Simulation summary

Task: estimate the HSE result for La on Hf's site next to W on Hf's site in monoclinic HfO2 in P21/c (charge -2, spin 3/2, about C1 symmetry, nucleus: O with 1 Hf at 2.02 Å, 1 W at 2.03 Å and 1 La at 2.24 Å, 2.03 Å from the atom with the most spin).
Answer: l = 1 component of the spin population in the atom's PAW sphere 0.026 electrons

Task: estimate the HSE result for a defect pair of substitutional fluorine on the oxygen site and substitutional zinc on the aluminum site (F_O–Zn_Al) in corundum (alumina) (charge +1, spin 1/2, about C1 symmetry, nucleus: O with 4 Al at 1.87 to 2.03 Å, 2.51 Å from the atom with the most spin).
Answer: l = 1 component of the spin population in the atom's PAW sphere 0.104 electrons